Computed values

r2SCAN meta-GGA gives the (112̄0) surface of Al₃AuHf₂ [R3̄m] an E_vac − EF of 4.37 eV. r2SCAN+rVV10 gives the (213̄4) surface of O₆Y₃Zr [R3̄] a surface energy σ of 1.26 J m-2.